| Crystal | Space group | Functional | Heat of formation [eV/atom] |
|---|---|---|---|
| rubidium lead tin fluoride (Rb₂PbSnF₆) | P4/mmm, No. 123 | GGA-PBEsol | -2.4 |
| Na₂Be₂AsSb | P-6m2, No. 187 | LDA | -0.2 |